At the r2SCAN meta-GGA level, substitutional Ca solute on the Ru site at a coherent (10-11) twin boundary in Ru [P63/mmc] (remark: not checked against measurements) shows a segregation energy at the smaller site in the fault plane (negative = bound) of 0.193 eV and a ΔE_seg (most favorable site near the fault, negative = segregation favored) of -0.612 eV.